Calculated properties

## ordered Zr0.25Ti0.75Ni3 (P4/mmm)
r²SCAN results
zz component of the Zr electric-field-gradient tensor in its principal axis system: -0.34 ×10²¹ V/m²
EFG asymmetry (Zr): 0.00
unsigned quadrupole coupling constant (QCC) of Zr: 1.44 MHz
highest zero-field quadrupole resonance frequency of the Zr nuclei: 0.432 MHz